Computed values

Q: What does hybrid DFT (HSE06) give for Sr3Ti2O7 [No. 139] (in the Sr3Ge2O7 lattice)?
A: The calculated electronic band gap is 3.5 eV.
When unstrained Sr3Ti2O7 (layered perovskite, I4/mmm) is measured, the band gap is 3.2 eV.

Task: estimate the HISS result for MnCoNi2Al4 [No. 123].
Answer: calculated electronic band gap 0.0 eV